Compound & Symmetry & Theory & Calculated band gap [eV] \\
\hline
TaV3Pt4 intermetallic & I4/mmm, tetragonal & HSE06 & 0.0 \\